DFT results

DFT (r2SCAN) run on monoclinic Bi2 O5 Sr2 in P2_1/c finished: electric field gradient Vzz at Sr = -6.15 ×10²¹ V/m², asymmetry parameter η of the Sr EFG tensor = 0.29, Sr NQCC (absolute value) = 45.3 MHz, Sr NQR frequency ν_NQR (highest line) = 7.50 MHz, electric field gradient Vzz at Bi = -64.1 ×10²¹ V/m², asymmetry parameter η of the Bi EFG tensor = 0.60